ScAl2N3 [P3m1, No. 156], Vac_Al^0 (site 2 of 4), 48 atoms per supercell, pure elements as reference
functional: GGA-PBEsol
defect formation energy: 8.8 eV

Au4CuGa2 [Pbam, No. 55], Vac_Au^0 (13-fold site), 28 atoms per supercell, pure elements as reference
functional: vdW-DF3-opt2
remark: doubtful: it includes the strain energy of another functional's geometry
defect formation energy: 0.5 eV